With DFT-HSE06, we obtain for Ga2AlBP4 in Amm2, No. 38 a cell volume per atom of 18 Å³/atom.
Calculations on CsTlInNbTe4 in I222, No. 23 with DFT-r2SCAN yield a direction-averaged optical dielectric constant of 7.864 and a long-wavelength refractive index n∞ averaged over polarisation directions of 2.804.